compound & symmetry & case & method & remark & result \\
\hline
VMnFeCo & F$\bar{4}$3m & neutral cobalt antisite on the vanadium site, 32-atom supercell & PBEsol & doubtful & mean density of states in a window of roughly ±0.4 eV centred on E$_{F}$ 0.725 states/eV per atom; degree of spin polarisation around E$_{F}$ -15.51 %; total magnetization of the cell 42.31 μB; maximum local spin moment 2.327 μB \\
TiTa5Al2C4 & P3m1 & - & r2SCAN & - & mean density of states in a window of roughly ±0.4 eV centred on E$_{F}$ 0.271 states/eV per atom \\
CoSn$_{8}$ & P31m & neutral tin self-interstitial, 27-atom supercell & vdW-DF & - & mean density of states in a window of roughly ±0.4 eV centred on E$_{F}$ 0.452 states/eV per atom \\
LiLuTe$_{2}$ & P$\bar{3}$m1 & (11$\bar{2}$0)-oriented surface, t$_{film}$ = 6.3 Å & LDA & - & EA 4.08 eV \\
SrCaInN & Cmcm & (110)-oriented surface, t$_{film}$ = 10.6 Å & PET-MAD-S 1.6 (machine-learned potential) & - & surface energy σ 0.91 J/m² \\
Ba$_{2}$CaRuO$_{6}$ & I4/m & oxygen-site fluorine (site 2 of 2), 1 in every 18 substituted & PBEsol & not the ground state & mean density of states in a window of roughly ±0.4 eV centred on E$_{F}$ 0.361 states/eV per atom; degree of spin polarisation around E$_{F}$ 71.43 %; total magnetization of the cell 6.96 μB; maximum local spin moment 1.232 μB \\
Ge$_{5}$Si & P$\bar{6}$2m & (10$\bar{1}$1)-oriented surface, slab thickness 8.8 Å, H-passivated & TM & doubtful: it includes the strain energy of another functional's geometry & surface energy referenced to the bulk and molecular H$_{2}$ 0.357 J/m² \\
Mn$_{2}$Ni$_{5}$Ge & Pbam & neutral nickel antisite on the germanium site, 32-atom supercell & r2SCAN & - & mean density of states in a window of roughly ±0.4 eV centred on E$_{F}$ 0.485 states/eV per atom; degree of spin polarisation around E$_{F}$ -21.85 %; total magnetization of the cell 41.69 μB; maximum local spin moment 3.693 μB \\